First-principles data

Ag7Cd (Fm-3m, #225), at the lattice parameters of Ag7In by SCAN+rVV10 → N(E) within ~0.2 eV of EF 0.276 states/eV per atom